Simulation summary

- rhombohedral GaAl$_{3}$As$_{4}$ (space group #160): GFN1-xTB (tight binding) volume 22.3 Å³ per atom
- Ag2CuIn3 (space group P3m1): OFR2 density of states within about 0.2 eV of the Fermi level 0.333 states/eV per atom
- hexagonal CaPdO$_{3}$ (space group #194): r²SCAN mean electron mass 0.92 electron masses
- ZrRuFeAl (space group F-43m): TM net moment 0.18 μB per atom
- cubic ScIn$_{3}$N$_{4}$ (space group #215): RS-DDH calculated smallest direct gap 2.012 eV
- triclinic CuFeBr$_{2}$I$_{2}$ (space group #1), +1% isotropic strain within the (001) plane: HSE (remark: doubtful) mean electron mass 7.39 electron masses
- Fe2IrRh3Pt3 (space group Cm): mBEEF (remark: not the ground state) density of states within about 0.2 eV of the Fermi level 1.036 states/eV per atom, spin polarisation near the Fermi level 0.41 %, largest spin moment on one atom 3.315 μB
- tetragonal InBiNb$_{2}$O$_{8}$ (space group #82): HSE calculated band gap 2.91 eV